DFT results

formula  space group  functional  density [g/cc]  average nearest-neighbor distance [Å]  cell length a [Å]  lattice constant c [Å]  average Y-site bond length (4 nearest neighbors) [Å]
Y$_4$Ga$_3$AlN$_8$  P$\bar{4}$  GGA-PBE  5.120  2.054  5.178  8.514  2.287